Computed values

Formula & Symmetry & Functional & Result \\
\hline
Li2MnNpO6 & R3 & DFT-r2SCAN & net magnetic moment 0.4 μB per atom \\
CsPoF6 & R-3m & DFT-r2SCAN & electrons per atom (filled shells, Cs 5p) 6.0; band centre from the valence band top (filled shells, Cs 5p) -5.19 eV; electrons per atom (filled shells, Po 6p) 1.2; band centre from the valence band top (filled shells, Po 6p) -5.25 eV; electrons per atom (filled shells, F 2p) 5.6; band centre from the valence band top (filled shells, F 2p) -3.02 eV \\